Computed values

Fm-3m CrN(100) on Pm-3m SrZrO3(100) | r2SCAN+rVV10 | W_sep: 2.67 J/m2 | shortest distance across the interface: 2.08 angstrom | dipole potential step across the interface: 1.46 eV
LaGa2(0001) on an AlN(11-20) substrate | r2SCAN+rVV10 | shortest distance across the interface: 2.38 angstrom | dipole potential step across the interface: -0.458 eV